| Formula | Space group | Method | Result |
|---|---|---|---|
| LaTiGaGe₂ | I4̄m2, #119 | LDA | formation energy from the elements -0.65 eV atom⁻¹ |
| Bi4S3OCl4 | P3m1 | HSE06 | calculated E_gap 2.34 eV |